Calculated properties

amorphous InGaZnO<sub>4</sub>, Ga atom (bonded to 4 O at 1.82 to 1.92 Å), pristine structure from quench run 3 by r2SCAN with semicore states (remark: such values missed their lab check; a learned potential made the glass) → quadrupole coupling C_Q of ⁷¹Ga 26.9 MHz